Electron carriers in monoclinic Sr2B2O5 [P2_1/c, no. 14] was studied in HSE06 with spin–orbit coupling, where its thermopower at room temperature for a doping level of 1e+18 cm⁻³ equals -404 uV/K, its thermopower at room temperature for a doping level of 1e+19 cm⁻³ equals -213 uV/K and its thermopower at room temperature for a doping level of 1e+20 cm⁻³ equals -68 uV/K.
Within r²SCAN, Al4CON2 [I-42m] is found to have an Al root mean square displacement (1D RMSD) at 298 K of 0.059 angstrom, a C root mean square displacement (1D RMSD) at 298 K of 0.063 angstrom, an O root mean square displacement (1D RMSD) at 298 K of 0.064 angstrom and a N root mean square displacement (1D RMSD) at 298 K of 0.061 angstrom.